Q: What does DFT-HSE06 give for K3Sm(PO4)2 (P2_1/m) (remark: 4f levels left out)?
A: The calculated minimum direct energy gap is 6.89 eV.

Task: estimate the DFT-HSE06 result for CrMoSiO6 (P4_2nm).
Answer: calculated minimum direct energy gap 2.42 eV

Task: estimate the DFT-r2SCAN result for RbBeInF6 (P21/m).
Answer: calculated minimum direct energy gap 5.95 eV

Q: What does DFT-HSE06 give for Pb2ZnO2Cl2 (C2/m)?
A: The calculated minimum direct energy gap is 3.65 eV, the calculated band-gap energy (incl. SOC) is 3.34 eV and the calculated direct gap Eg,dir with spin-orbit coupling included is 3.44 eV.

Task: estimate the DFT-HSE06 result for CaLaMgAl2Si3O12(OH) (P21/m).
Answer: calculated minimum direct energy gap 7.04 eV and calculated band-gap energy (incl. SOC) 6.90 eV

Task: estimate the DFT-HSE06 result for TlGeI3 (Pnma).
Answer: calculated minimum direct energy gap 2.56 eV, calculated band-gap energy (incl. SOC) 2.29 eV and calculated direct gap Eg,dir with spin-orbit coupling included 2.38 eV

Q: What does GW (G0W0@r2SCAN) give for Ba3Sc2O5Te (P4/mmm)?
A: The calculated minimum direct energy gap is 3.46 eV, the Z(VBM) is 0.80, the quasi-particle pole strength at the conduction band bottom is 0.82, the calculated band-gap energy (incl. SOC) is 3.20 eV and the calculated direct gap Eg,dir with spin-orbit coupling included is 3.20 eV.

Q: What does DFT-HSE06 give for CsTaTeO6 (P312)?
A: The calculated minimum direct energy gap is 3.85 eV, the calculated band-gap energy (incl. SOC) is 3.84 eV and the calculated direct gap Eg,dir with spin-orbit coupling included is 3.84 eV.